Computed values

r2SCAN gives PbLa4Te3 [I4/mmm] a mass density of 6.81 g/cm^3, an energy above the convex hull of competing phases of -8 meV per atom, an E_coh per atom of 4.81 eV per atom and a density of states at the Fermi energy of 0.46 per eV per atom.